Computed values

| Crystal | Space group | Case | Functional | Remark | Average volume per atom [Å³/atom] |
|---|---|---|---|---|---|
| Ag9InSn2 | P-6m2 | +1.5% (0001) biaxial strain | PBEsol | - | 18.9 |
| carbon disulfide (CS2) | Pbcn | under 2 GPa | r2SCAN+D3(BJ)-ATM+SOC | - | 22.2 |
| Ba3ZrTi2O9 | Amm2 | under 12 GPa | PET-OMAD-S (machine-learned potential) | - | 12.4 |
| Ba2RuZnO6 | Fm-3m | - | HSE06 | not the ground state | 13.1 |